Relaxed structures from a DFT study of Al on In's site at the P core of the 90° Shockley partial in InP (F-43m)

They can include metastable forms and reference structures, such as a clean host or a free molecule. Learned potentials proposed many of the starting structures, and made any amorphous part.

The defect in the dipole's cell (AlIn287P288), relaxed in r2SCAN:
576
Lattice="20.4103 -20.5032 0.021 22.9027 20.5032 -0.0398 0 0 16.707" pbc="T T T"
P 11.418 -10.671 0.023
P 21.147 -7.258 0.004
P 28.301 -7.263 0
In 8.952 -6.367 0.016
In 23.557 -6.393 0.003
In 30.689 -6.405 0.041
P 37.688 -3.931 -0.003
P 8.852 -3.812 0.014
P 23.732 -3.833 0.008
In 3.962 -2.979 0.006
In 18.938 -2.985 -0.003
In 26.147 -2.962 0.015
In 1.106 0.427 0.002
In 8.184 0.406 0.034
P 36.875 2.935 -0.007
P 22.071 2.991 -0.011
In 17.375 3.901 -0.007
In 24.487 3.866 -0.013
P 17.44 6.445 0.003
P 24.599 6.42 -0.006
P 31.882 6.352 0.041
In 34.305 7.248 -0.006
In 19.831 7.282 -0.006
In 27.022 7.26 0.001
P 12.645 9.795 -0.015
P 19.841 9.834 0.002
P 27.055 9.822 -0.005
In 15.04 10.625 0.031
In 22.236 10.693 -0.01
In 29.473 10.683 0.008
P 29.441 13.245 -0.015
P 22.182 13.251 -0.016
In 17.39 14.024 -0.004
In 24.587 14.104 -0.022
In 19.634 17.493 -0.033
P 30.71 -3.825 0.123
P 3.53 -0.442 0.066
In 31.862 3.772 0.117
P 15.004 13.174 0.086
In 14.545 0.595 0.194
In 33.143 -3.09 0.309
P 33.923 -0.623 0.899
In 12.055 0.596 1.462
P 35.995 -0.63 1.742
P 12.757 -3.718 1.927
In 12.675 -6.297 2.029
P 30.035 -0.653 2.016
In 25.385 0.448 1.99
In 40.845 0.449 2.039
P 11.424 3.04 2.011
In 6.754 3.896 2.03
In 13.785 3.944 2.046
In 9.064 7.282 2.028
In 23.222 17.51 2.049
P 22.838 20.057 2.046
P 17.624 -17.505 2.089
In 20.037 -16.644 2.094
P 19.916 -14.089 2.092
P 27.081 -14.059 2.065
In 15.027 -13.269 2.098
In 22.324 -13.233 2.09
P 15.037 -10.689 2.093
P 22.297 -10.673 2.087
P 29.447 -10.678 2.076
In 31.856 -9.896 2.088
In 10.216 -9.764 2.115
In 17.465 -9.823 2.094
In 24.698 -9.802 2.088
P 31.843 -7.357 2.092
P 17.522 -7.256 2.099
P 10.233 -7.177 2.102
P 24.75 -7.242 2.085
In 19.949 -6.403 2.092
In 27.152 -6.38 2.084
P 5.221 -3.817 2.106
P 20.11 -3.842 2.096
P 27.388 -3.811 2.073
In 36.511 -3.142 2.1
In 22.535 -2.967 2.079
Al 29.645 -3.049 2.085
In 7.646 -2.915 2.14
In 15.285 -2.926 2.058
P 15.906 -0.439 2.116
P 22.946 -0.425 2.058
In 4.782 0.43 2.13
In 18.279 0.426 2.106
P 4.39 2.977 2.07
P 18.506 2.984 2.082
P 25.707 2.994 2.063
In 35.533 3.709 2.079
In 28.163 3.814 2.075
In 20.897 3.855 2.083
P 35.503 6.309 2.069
P 21.004 6.412 2.085
P 28.245 6.383 2.083
P 13.838 6.479 2.08
In 30.677 7.236 2.132
In 16.244 7.263 2.092
In 23.404 7.28 2.084
P 16.244 9.809 2.114
P 23.436 9.84 2.082
P 30.707 9.817 2.096
In 18.635 10.661 2.093
In 25.848 10.695 2.082
P 18.584 13.214 2.094
P 25.812 13.257 2.072
In 20.97 14.085 2.076
In 28.229 14.126 2.077
P 20.833 16.642 2.057
In 34.225 -6.543 2.221
P 33.019 2.855 2.249
P 7.235 -0.377 2.252
P 34.167 -4.005 2.409
In 32.322 0.376 2.646
P 12.319 -0.418 3.854
P 30.584 -4.005 4.042
In 28.836 0.385 4.023
In 37.082 0.427 3.992
In 26.138 -2.989 4.133
In 11.647 -2.884 4.087
P 26.441 -0.439 4.129
P 39.56 -0.438 4.055
P 14.922 2.975 4.119
P 36.846 2.97 4.148
P 7.874 3.105 4.141
In 39.287 3.84 4.129
In 10.265 3.939 4.11
P 10.255 6.482 4.118
P 24.435 16.647 4.142
In 19.634 17.526 4.134
P 21.227 -17.518 4.18
In 23.628 -16.659 4.182
P 16.276 -14.104 4.179
P 23.507 -14.104 4.178
In 18.698 -13.245 4.178
In 25.902 -13.247 4.171
P 11.422 -10.682 4.194
P 18.681 -10.685 4.176
P 25.857 -10.693 4.173
In 28.253 -9.865 4.167
In 13.835 -9.767 4.172
In 21.095 -9.828 4.174
P 21.15 -7.269 4.172
P 28.252 -7.321 4.173
P 13.864 -7.183 4.151
In 30.65 -6.543 4.164
In 16.315 -6.363 4.182
In 23.555 -6.398 4.167
In 9.032 -6.237 4.194
P 37.698 -3.903 4.204
P 16.439 -3.8 4.189
P 23.725 -3.843 4.152
P 9.067 -3.631 4.199
In 3.937 -2.991 4.184
In 18.907 -2.964 4.177
P 3.536 -0.448 4.174
P 19.364 -0.432 4.234
In 1.132 0.434 4.15
In 14.716 0.402 4.193
In 21.792 0.439 4.177
P 29.361 2.912 4.172
P 22.086 2.99 4.165
In 17.31 3.831 4.162
In 24.503 3.857 4.155
P 31.879 6.342 4.242
P 17.407 6.391 4.18
P 24.616 6.42 4.165
In 19.802 7.25 4.173
In 34.308 7.233 4.163
In 12.651 7.292 4.168
In 27.037 7.276 4.166
P 12.638 9.833 4.173
P 19.827 9.806 4.177
P 27.082 9.846 4.165
In 15.049 10.614 4.211
In 22.222 10.677 4.171
In 29.503 10.731 4.175
P 22.173 13.234 4.164
P 29.51 13.313 4.159
In 17.392 14.043 4.188
In 24.576 14.092 4.158
In 31.847 3.761 4.328
P 15.025 13.153 4.264
In 8.358 0.587 4.381
In 32.894 -3.125 4.464
P 32.248 -0.635 5.134
In 10.844 0.588 5.651
P 30.174 -0.632 5.959
P 36.118 -0.501 6.137
In 40.816 0.433 6.146
P 20.125 -3.846 6.249
In 29.583 -3.127 6.197
In 22.553 -2.977 6.245
In 25.36 0.46 6.247
P 11.43 3.038 6.174
In 28.135 3.837 6.235
In 13.819 3.86 6.222
P 13.832 6.418 6.238
In 9.065 7.28 6.219
P 25.803 13.24 6.244
In 20.97 14.093 6.249
In 28.217 14.104 6.241
P 20.829 16.653 6.226
In 23.219 17.522 6.228
P 22.846 20.072 6.192
P 17.598 -17.518 6.261
In 20.017 -16.661 6.266
P 19.901 -14.104 6.269
P 27.081 -14.064 6.273
In 22.311 -13.251 6.267
In 15.073 -13.22 6.268
P 15.055 -10.654 6.256
P 22.278 -10.692 6.266
P 29.448 -10.675 6.258
In 31.845 -9.856 6.277
In 10.219 -9.767 6.281
In 17.483 -9.812 6.263
In 24.676 -9.829 6.259
P 17.536 -7.252 6.255
P 24.707 -7.275 6.262
P 31.83 -7.309 6.278
P 10.234 -7.181 6.278
In 27.109 -6.451 6.265
In 19.961 -6.401 6.258
In 12.674 -6.299 6.263
P 27.194 -3.898 6.256
P 5.2 -3.846 6.263
P 12.745 -3.715 6.269
In 36.486 -3.051 6.268
In 7.613 -2.922 6.264
In 15.253 -2.911 6.3
P 6.99 -0.434 6.314
P 22.957 -0.437 6.261
In 4.622 0.424 6.297
In 18.121 0.432 6.308
P 4.381 2.982 6.257
P 18.483 2.979 6.255
P 25.691 3.003 6.253
In 20.889 3.841 6.25
In 35.637 3.846 6.278
In 6.755 3.888 6.256
P 20.999 6.402 6.259
P 28.237 6.4 6.258
P 35.557 6.405 6.254
In 16.228 7.246 6.27
In 23.403 7.267 6.252
In 30.665 7.261 6.305
P 16.239 9.796 6.298
P 23.433 9.827 6.256
P 30.703 9.836 6.27
In 18.632 10.648 6.266
In 25.846 10.679 6.253
P 18.59 13.2 6.266
In 34.229 -6.526 6.363
P 15.66 -0.373 6.417
P 33.217 2.941 6.431
P 34.162 -3.981 6.466
In 33.842 0.468 6.823
P 10.574 -0.435 8.028
In 29.127 0.434 8.199
In 37.357 0.404 8.17
In 25.893 -13.203 8.346
P 25.871 -10.653 8.349
In 28.274 -9.821 8.345
P 13.899 -7.228 8.327
In 16.34 -6.393 8.348
P 30.771 -3.86 8.341
P 37.676 -3.929 8.347
P 16.495 -3.84 8.343
P 23.703 -3.838 8.347
In 18.942 -2.986 8.345
In 26.109 -2.961 8.34
In 11.273 -2.903 8.26
P 19.367 -0.451 8.344
P 39.741 -0.454 8.279
P 26.644 -0.433 8.261
In 21.77 0.44 8.329
P 36.876 2.937 8.346
P 7.932 2.982 8.322
P 22.074 2.989 8.342
P 29.393 2.974 8.312
P 15 3.11 8.335
In 10.292 3.895 8.274
In 17.376 3.902 8.349
In 24.49 3.865 8.34
In 39.291 3.854 8.324
P 10.252 6.444 8.299
P 24.601 6.419 8.347
In 12.65 7.259 8.322
In 19.831 7.283 8.35
In 34.308 7.254 8.347
P 12.638 9.805 8.331
P 27.056 9.82 8.347
In 22.236 10.693 8.345
P 29.442 13.245 8.338
P 22.181 13.251 8.339
In 17.384 14.026 8.348
In 24.587 14.102 8.333
P 24.451 16.659 8.316
In 19.626 17.492 8.319
P 21.215 -17.522 8.356
In 23.613 -16.659 8.361
P 16.279 -14.091 8.361
P 23.509 -14.1 8.356
In 18.701 -13.237 8.36
P 11.419 -10.666 8.375
P 18.676 -10.676 8.357
In 13.846 -9.797 8.352
In 21.091 -9.823 8.355
P 21.14 -7.262 8.355
P 28.301 -7.266 8.354
In 8.953 -6.366 8.369
In 23.549 -6.399 8.352
In 30.699 -6.427 8.372
P 8.853 -3.812 8.368
In 3.961 -2.98 8.36
P 3.529 -0.442 8.419
In 1.105 0.426 8.355
In 8.184 0.406 8.387
P 17.44 6.446 8.358
P 31.885 6.36 8.393
In 27.024 7.258 8.35
P 19.84 9.834 8.358
In 15.036 10.629 8.383
In 29.474 10.683 8.36
P 14.997 13.179 8.438
In 14.545 0.596 8.549
In 31.867 3.782 8.467
In 33.174 -3.087 8.634
P 33.928 -0.616 9.254
In 12.055 0.598 9.815
P 36 -0.628 10.095
P 12.76 -3.717 10.281
In 25.39 0.445 10.345
P 17.621 -17.507 10.442
In 20.034 -16.649 10.447
P 19.911 -14.095 10.445
P 27.08 -14.061 10.419
In 22.319 -13.242 10.443
P 15.038 -10.685 10.446
P 22.285 -10.685 10.441
P 29.445 -10.68 10.429
In 31.853 -9.895 10.44
In 17.465 -9.823 10.448
In 24.684 -9.823 10.441
P 31.837 -7.355 10.445
P 24.72 -7.267 10.439
In 19.947 -6.404 10.445
In 27.119 -6.424 10.438
In 12.677 -6.295 10.383
P 27.229 -3.865 10.429
P 20.106 -3.844 10.449
In 22.53 -2.968 10.432
In 29.624 -3.044 10.446
In 15.289 -2.927 10.411
P 30.052 -0.502 10.365
P 22.95 -0.427 10.411
In 40.843 0.447 10.393
P 4.389 2.976 10.423
P 11.424 3.042 10.365
P 18.508 2.983 10.435
P 25.711 2.992 10.416
In 35.544 3.723 10.433
In 28.165 3.822 10.429
In 6.753 3.895 10.384
In 13.784 3.95 10.399
In 20.9 3.853 10.436
P 35.508 6.319 10.422
P 21.006 6.411 10.439
P 28.246 6.389 10.436
P 13.834 6.486 10.433
In 9.062 7.281 10.382
In 16.241 7.267 10.446
In 23.407 7.279 10.438
P 23.438 9.838 10.436
P 30.708 9.821 10.45
In 18.631 10.664 10.446
In 25.85 10.692 10.435
P 18.578 13.217 10.447
P 25.813 13.254 10.425
In 20.965 14.086 10.429
In 28.229 14.125 10.43
P 20.825 16.642 10.411
In 23.216 17.508 10.402
P 22.836 20.056 10.399
In 15.031 -13.264 10.451
In 10.217 -9.761 10.469
P 17.52 -7.256 10.452
P 10.235 -7.175 10.456
P 5.221 -3.818 10.459
In 36.505 -3.142 10.455
In 7.646 -2.915 10.494
P 15.908 -0.438 10.469
In 4.781 0.429 10.484
In 18.281 0.425 10.46
In 30.679 7.24 10.486
P 16.239 9.813 10.468
In 34.219 -6.539 10.575
P 7.235 -0.377 10.605
P 33.034 2.884 10.605
P 34.154 -4 10.758
In 32.352 0.417 11.006
P 12.32 -0.417 12.206
In 37.081 0.427 12.346
In 11.648 -2.883 12.44
P 39.558 -0.438 12.41
In 28.833 0.422 12.4
P 21.226 -17.52 12.534
In 23.627 -16.662 12.536
P 16.276 -14.104 12.533
P 23.505 -14.107 12.532
In 25.9 -13.252 12.525
In 18.697 -13.247 12.532
P 11.423 -10.678 12.549
P 18.677 -10.687 12.531
P 25.852 -10.7 12.527
In 28.248 -9.873 12.522
In 13.837 -9.765 12.526
In 21.091 -9.831 12.529
P 21.142 -7.272 12.528
P 28.247 -7.331 12.527
P 13.865 -7.181 12.505
In 30.657 -6.588 12.543
In 16.317 -6.363 12.537
In 23.546 -6.403 12.525
In 9.033 -6.236 12.547
P 30.632 -4.065 12.539
P 16.442 -3.8 12.544
P 23.693 -3.847 12.521
In 3.936 -2.991 12.537
In 18.912 -2.965 12.535
In 26.096 -2.986 12.517
P 3.535 -0.449 12.528
P 26.448 -0.439 12.485
In 1.131 0.432 12.504
In 14.716 0.403 12.545
In 21.795 0.436 12.531
P 29.36 2.942 12.54
P 14.921 2.977 12.471
P 22.089 2.987 12.519
P 36.847 2.97 12.503
P 7.874 3.105 12.494
In 17.31 3.832 12.514
In 39.288 3.839 12.484
In 10.265 3.94 12.464
In 24.506 3.857 12.509
P 17.406 6.392 12.531
P 24.618 6.419 12.519
P 10.254 6.483 12.472
In 34.311 7.238 12.518
In 12.649 7.297 12.523
In 19.801 7.25 12.525
In 27.039 7.273 12.525
P 12.632 9.839 12.532
P 19.826 9.807 12.529
P 27.083 9.843 12.52
In 22.222 10.677 12.523
In 29.504 10.731 12.529
P 22.172 13.234 12.516
P 29.511 13.313 12.512
In 17.386 14.045 12.543
In 24.575 14.091 12.51
P 24.433 16.646 12.494
In 19.624 17.524 12.489
P 37.685 -3.902 12.564
P 9.067 -3.631 12.552
P 19.366 -0.433 12.588
P 31.881 6.351 12.598
In 15.044 10.618 12.566
P 15.017 13.158 12.62
In 8.358 0.587 12.734
In 31.85 3.772 12.688
In 32.921 -3.126 12.841
P 32.253 -0.637 13.483
In 10.844 0.588 14.004
P 30.179 -0.635 14.313
P 36.117 -0.502 14.491
In 40.815 0.432 14.501
P 11.43 3.038 14.527
P 22.845 20.072 14.547
P 17.598 -17.518 14.616
In 20.018 -16.661 14.62
P 19.901 -14.104 14.623
P 27.081 -14.065 14.628
In 22.311 -13.251 14.621
In 15.073 -13.221 14.622
P 15.055 -10.654 14.61
P 22.277 -10.692 14.621
P 29.447 -10.677 14.614
In 31.846 -9.862 14.648
In 10.219 -9.767 14.636
In 17.483 -9.812 14.618
In 24.676 -9.829 14.612
P 17.536 -7.253 14.611
P 24.708 -7.275 14.616
P 10.233 -7.18 14.632
In 19.961 -6.402 14.617
In 27.109 -6.449 14.617
In 12.674 -6.299 14.617
P 27.193 -3.896 14.617
P 5.2 -3.846 14.616
P 20.124 -3.846 14.613
P 12.745 -3.715 14.622
In 29.586 -3.126 14.63
In 36.482 -3.051 14.639
In 22.552 -2.977 14.622
In 7.613 -2.922 14.617
P 22.957 -0.437 14.617
In 25.36 0.461 14.6
P 4.38 2.982 14.611
P 18.483 2.979 14.607
P 25.691 3.003 14.609
In 20.889 3.841 14.601
In 28.135 3.835 14.611
In 35.636 3.845 14.633
In 6.755 3.887 14.61
In 13.819 3.86 14.574
P 13.832 6.418 14.59
P 20.999 6.402 14.611
P 28.237 6.399 14.622
P 35.557 6.405 14.608
In 16.227 7.246 14.622
In 9.065 7.278 14.574
In 23.403 7.267 14.605
P 16.239 9.796 14.649
P 23.433 9.827 14.608
P 30.703 9.836 14.625
In 18.632 10.647 14.618
In 25.846 10.679 14.606
P 18.59 13.2 14.618
P 25.803 13.24 14.597
In 20.969 14.093 14.601
In 28.217 14.104 14.594
P 20.828 16.652 14.578
In 23.218 17.521 14.579
P 31.831 -7.317 14.668
In 34.228 -6.526 14.725
In 15.253 -2.911 14.653
P 6.99 -0.434 14.668
In 4.622 0.423 14.65
In 18.121 0.432 14.66
In 30.664 7.262 14.663
P 15.66 -0.373 14.769
P 33.217 2.94 14.788
P 34.159 -3.982 14.857
In 33.84 0.464 15.177
P 10.574 -0.436 16.381
In 37.355 0.402 16.525
In 11.272 -2.903 16.613
P 39.741 -0.454 16.634
P 26.641 -0.429 16.615
In 29.136 0.392 16.581
In 10.292 3.894 16.628
P 21.216 -17.521 16.71
In 23.614 -16.658 16.715
P 16.28 -14.091 16.715
P 23.51 -14.098 16.71
In 18.702 -13.236 16.714
In 25.893 -13.2 16.7
P 18.679 -10.674 16.712
P 25.872 -10.65 16.702
In 13.844 -9.8 16.706
In 21.095 -9.819 16.71
In 28.275 -9.818 16.7
P 13.897 -7.23 16.682
In 16.339 -6.394 16.703
P 16.491 -3.84 16.698
P 19.365 -0.45 16.698
In 21.767 0.443 16.683
P 29.396 2.94 16.68
P 7.932 2.982 16.676
P 15 3.109 16.687
In 39.29 3.854 16.679
P 10.253 6.442 16.654
In 12.653 7.252 16.678
P 24.452 16.66 16.668
